GGA-PBE predicts that the potassium molybdenum oxide KMoO₄ (I4₁/a) (remark: doubtful) has a mean density of states in a window of roughly ±0.4 eV centred on EF of 0.813 states/eV per atom. GGA-PBE predicts that the hafnium titanium zirconium selenide HfTiZr₂Se₈ (C222) has a mean density of states in a window of roughly ±0.4 eV centred on EF of 0.234 states/eV per atom. r²SCAN gives the tantalum niobium nitride TaNbN₂ (Fdd2) a mean density of states in a window of roughly ±0.4 eV centred on EF of 0.162 states/eV per atom. GGA-PBEsol predicts that the silver manganese oxide AgMn₄O₈ (R-3m) (+2.4% uniaxial strain along [11-20]) (remark: doubtful) has a mean density of states in a window of roughly ±0.4 eV centred on EF of 0.335 states/eV per atom and a near-EF spin polarization of -93.73 %. LDA predicts that SnSi5C4Ge2 (P3m1) (+2.4% uniaxial strain along [1-100], other dimensions held) has a mean density of states in a window of roughly ±0.4 eV centred on EF of 0.153 states/eV per atom. r²SCAN predicts that the tungsten titanium tantalum oxide W₂TiTaO₈ (Cm) (on the lattice of W2TiVO8) has a mean density of states in a window of roughly ±0.4 eV centred on EF of 0.169 states/eV per atom. GGA-PBEsol gives intermetallic Ca₄Mg₇Zn (Amm2) a mean density of states in a window of roughly ±0.4 eV centred on EF of 0.660 states/eV per atom. WC gives the vanadium tungsten boride VWB₄ (P-6m2) a mean density of states in a window of roughly ±0.4 eV centred on EF of 0.305 states/eV per atom.